Calculated properties

Ga(010) bonded to Al2O3(0001) (corundum structure) was studied in r2SCAN+rVV10 (remark: this method failed a lab check: a work of adhesion's change between two substrates), where its work of separation equals 1.09 J/m², its work of adhesion (at most twice the metal's surface energy) equals 1.09 J/m² and its contact angle equals 100 degrees. Experimentally, Ga on Al2O3 has a work of adhesion of 0.345 J/m² (liquid metal, sessile drop).

Pm-3m LaZn(111) on Pmc21 AlGaN2(010) [wurtzite (10-10)] was studied in r2SCAN+rVV10 (remark: this method failed a lab check: work of separation), where its work of separation equals 2.41 J/m².

P63/mmc Mg(10-11) on Cmcm ZrSi2(021) was studied in r2SCAN+rVV10, where its work of separation equals 1.91 J/m², its shortest distance across equals 2.59 Å and its contact potential equals -1.03 eV.

Cmcm Zr3AlN(001) on I-42d CuInTe2(103) was studied in r2SCAN+rVV10 (remark: this method failed a lab check: work of separation), where its work of separation equals 2.10 J/m².

hexagonal BN(0001) grown on WSe2(0001) was studied in r2SCAN+rVV10, where its work of separation equals 0.35 J/m², its shortest distance across equals 3.47 Å and its interface dipole equals -0.21 eV.

Within r2SCAN+rVV10, YScO3(100) grown on cubic PbTiO3(110) is found to have a work of separation of 2.68 J/m², a shortest distance across of 2.00 Å and an interface dipole of 0.29 eV.

Within r2SCAN+rVV10, As(0001) grown on CuAlS2(101) (remark: this method failed a lab check: work of separation) is found to have a work of separation of 0.35 J/m².

Pnma Sb2S3(100) on I-42m Cu2HgGeS4(001) was studied in r2SCAN+rVV10, where its work of separation equals 0.32 J/m², its shortest distance across equals 2.28 Å and its interface dipole equals -0.47 eV.

Within r2SCAN+rVV10, Pbcn Rh2S3(001) on R-3m B6P(10-11) is found to have a work of separation of 3.36 J/m², a shortest distance across of 1.84 Å and an interface dipole of 0.20 eV.

Within r2SCAN+rVV10, YF3(111) grown on ThNiSn(110) is found to have a work of separation of 1.17 J/m², a shortest distance across of 2.39 Å and an interface dipole of -0.57 eV.

Within r2SCAN+rVV10, InGaAs2(112) [zincblende (110)] grown on InVO4(001) is found to have a work of separation of 1.02 J/m², a shortest distance across of 1.81 Å and an interface dipole of -0.11 eV.

Within r2SCAN+rVV10, BaSiF6(11-20) grown on InSe(0001) [P6_3/mmc] is found to have a work of separation of 0.20 J/m², a shortest distance across of 2.97 Å and an interface dipole of 0.08 eV.

MoP(0001) grown on Ge2As2Te5(0001) was studied in r2SCAN+rVV10 (remark: this method failed a lab check: work of separation), where its work of separation equals 2.88 J/m².

ZrIr3(110) grown on LaCrO3(100) was studied in r2SCAN+rVV10 (remark: this method failed a lab check: work of separation), where its work of separation equals 2.34 J/m².

Within r2SCAN+rVV10, NiSi2(110) grown on TiB2(0001) is found to have a work of separation of 4.60 J/m², a shortest distance across of 2.42 Å and a contact potential of -0.22 eV.

Within r2SCAN+rVV10, NiSi2(111) grown on Bi2Ti4O11(20-1) (remark: this method failed a lab check: work of separation) is found to have a work of separation of 1.02 J/m².

Within r2SCAN+rVV10, tetragonal YSi2(001) grown on InGa3N4(010) [wurtzite (11-20)] (remark: this method failed a lab check: work of separation) is found to have a work of separation of 2.04 J/m².

Within r2SCAN+rVV10, K(110) bonded to Ga-terminated Ti2GaC(0001) (211 MAX type) is found to have a work of separation of 0.87 J/m², a work of adhesion (at most twice the metal's surface energy) of 0.26 J/m², a contact angle of 0 degrees and a spacing of 2.52 Å.

Within r2SCAN+rVV10, Ti2AlC(0001) grown on VIr3(111) is found to have a work of separation of 5.70 J/m², a shortest distance across of 2.50 Å and a contact potential of -0.69 eV.

Tm(0001) grown on Rb2PtS2(011) was studied in r2SCAN+rVV10 (remark: this method failed a lab check: work of separation), where its work of separation equals 1.01 J/m².

Within r2SCAN+rVV10, HfS2(0001) grown on AlNbO4(001) is found to have a work of separation of 0.31 J/m², a shortest distance across of 3.08 Å and an interface dipole of -0.13 eV.

BaZnO2(10-10) grown on InGaO3(0001) was studied in r2SCAN+rVV10, where its work of separation equals 2.30 J/m², its shortest distance across equals 1.78 Å and its interface dipole equals -2.01 eV.

Within r2SCAN+rVV10, AlInAs2(001) [zincblende (100)] grown on rhombohedral GeTe(11-20) is found to have a work of separation of 0.92 J/m², a shortest distance across of 2.42 Å and an interface dipole of -0.68 eV.

Within r2SCAN+rVV10, Au(001) bonded to B-terminated W2B(001) (CuAl2 type) is found to have a work of separation of 2.77 J/m², a work of adhesion (at most twice the metal's surface energy) of 2.77 J/m², a contact angle of 9 degrees and a spacing of 1.63 Å.